Calculated properties

When Pb₂Si₃Ge₅ (Imm2) is calculated with PET-OMAD-S (machine-learned potential), the Debye temperature (elastic) is 253.7 K.